Computed values

formula; space group; case; functional; calculated band gap [eV]
Hf2Zr3S7Se3; Cm; -; HSE06+D3; 1.41
(11-20) SrGaSiH surface; P3m1; slab thickness = 4.2 Å; HSE12; 1.27